With PBE+SOC, we obtain for AlB2-type HfB2 (space group P6/mmm) (+3% shear strain between [1-100] and [11-20]) a density of states within about 0.2 eV of the Fermi energy of 0.098 states/eV per atom.

Calculations on VTi$_{2}$C$_{2}$N (space group I4mm) with DFT (r2SCAN) yield a density of states within about 0.2 eV of the Fermi energy of 0.417 states/eV per atom, a VRH shear modulus G of 211.9 GPa, a modulus of elasticity (Hill average) of 511.2 GPa, an elastic modulus C$_{11}$ of 581.9 GPa, an elastic modulus C$_{12}$ of 171.7 GPa and an elastic modulus C$_{13}$ of 138.8 GPa.

Experiment gives unstrained TiN (Fm-3m) a plasma energy of 7 eV. With DFT (r2SCAN), we obtain for rock-salt TiN (space group Fm-3m) (+2.4% uniaxial strain along [111], other dimensions held) a density of states within about 0.2 eV of the Fermi energy of 0.422 states/eV per atom, a mean Fermi speed of 7.062 10⁵ m/s, a direction-averaged Drude plasma frequency of 7.675 eV, a Drude ħω_p (ab-plane component) of 7.759 eV, an intraband plasma frequency ω$_{p}$ (E ∥ c) of 7.504 eV and a product of resistivity and electron mean free path, averaged over directions of 6.100 10⁻¹⁶ Ω m².

Calculations on WSiC$_{2}$ (space group P3m1) (using the WAlC$_{2}$ cell parameters) with DFT (r2SCAN) yield a density of states within about 0.2 eV of the Fermi energy of 0.313 states/eV per atom, a mean Fermi speed of 3.914 10⁵ m/s, a direction-averaged Drude plasma frequency of 3.561 eV, a Drude ħω_p (ab-plane component) of 3.586 eV, an intraband plasma frequency ω$_{p}$ (E ∥ c) of 3.512 eV and a product of resistivity and electron mean free path, averaged over directions of 20.11 10⁻¹⁶ Ω m².

With DFT-PBEsol, we obtain for HfAlC$_{2}$ (space group P$\bar{6}$m2) a density of states within about 0.2 eV of the Fermi energy of 0.613 states/eV per atom, a mean Fermi speed of 4.134 10⁵ m/s, a VRH shear modulus G of 62.63 GPa, a modulus of elasticity (Hill average) of 167.1 GPa, a direction-averaged Drude plasma frequency of 5.107 eV and a Drude ħω_p (ab-plane component) of 3.206 eV.

Calculations on SrMg (space group Pm$\bar{3}$m) with PBEsol+D3(BJ) yield a density of states within about 0.2 eV of the Fermi energy of 0.863 states/eV per atom and a mean Fermi speed of 4.783 10⁵ m/s.

Calculations on fluorite-type CoSi$_{2}$ with DFT-PBE yield a density of states within about 0.2 eV of the Fermi energy of 0.356 states/eV per atom and a mean Fermi speed of 7.212 10⁵ m/s.

Calculations on AuY (space group Pm-3m) (on the lattice of MgY) with AM05 yield a density of states within about 0.2 eV of the Fermi energy of 0.642 states/eV per atom, a mean Fermi speed of 5.724 10⁵ m/s, a direction-averaged Drude plasma frequency of 4.807 eV and a product of resistivity and electron mean free path, averaged over directions of 13.72 10⁻¹⁶ Ω m².